Computed values

Formula & Space group & System & Method & Remark & Result \\
\hline
monoclinic HfO2 & P2_1/c & nitrogen interstitial defect neighboring a hydrogen interstitial defect (N_i–H_i), net spin 1 μB at charge +3 and 0 μB at charge +2, in a metastable form at charge +2 & r2SCAN & the pair isn't bound at some charges; from an extrapolated curve; such values missed their lab check & relaxation energy (charge +3, from the geometry of charge +2) 1.69 eV; Huang Rhys factor (charge +3, from the geometry of charge +2) 51 \\
beta-Ga2O3 & C2/m & Ni on Ga's site, on the Ga site with 6 O neighbours at a mean 2.00 Å, net spin 1 μB at charge 0 and 2 μB at charge -1 & HSE06 & a lower electronic state was found; such values missed their lab check & relaxation energy (charge 0, from the geometry of charge -1) 1.10 eV; Huang Rhys factor (charge 0, from the geometry of charge -1) 21; effective phonon energy (charge 0, along the 0/-1 configuration coordinate) 46 meV; relaxation energy (charge -1, from the geometry of charge 0) 1.20 eV; Huang Rhys factor (charge -1, from the geometry of charge 0) 25; effective phonon energy (charge -1, along the 0/-1 configuration coordinate) 43 meV \\